Simulation summary

TaSe2 in P63/mmc, sheet, 3 layers; r2SCAN+rVV10; density of states within about 0.2 eV of the Fermi level: 0.769 states/eV per atom
AlBN2, 2D sheet; GGA-PBEsol; ionization potential: 5.32 eV
Mg4I5Br3 in Cm, 2D sheet, number of layers: 1; HSE06@PBE; ionization potential: 7.05 eV
InAg3 in P-3m1; r²SCAN; lattice constant a: 3.052 Å; lattice constant c: 9.382 Å; density: 9.617 g/cm³; mean distance to the nearest neighbour: 2.902 Å; shortest distance between two atoms: 2.870 Å
SnGeO4 in Cmmm, neutral interstitial hydrogen (H_i), supercell of 24 atoms; GGA-PBE; largest shift of a host atom: 0.242 Å
Nb in Im-3m, (111) surface, 3.8 Å film; optB88-vdW (remark: doubtful: it includes the strain energy of another functional's geometry); surface energy: 2.60 J/m² [experiment: Nb (Im-3m): mean surface energy = 2.21 J/m² (at melting point, in vacuum, zero creep)]
VTiHf2O8 in Cm; r²SCAN; density: 6.173 g/cm³; mean distance to the nearest neighbour: 1.889 Å; lattice constant a: 12.63 Å; lattice constant b: 3.857 Å; lattice constant c: 6.736 Å; β of the conventional cell: 106.8 °
Cd4TeS3 in P-43m; PET-MAD-S 1.6 (machine-learned potential); highest zone-centre vibration of the computed cell: 263.9 cm⁻¹; energy of mixing from CdTe and CdS in the F-43m structure: 31.21 meV/atom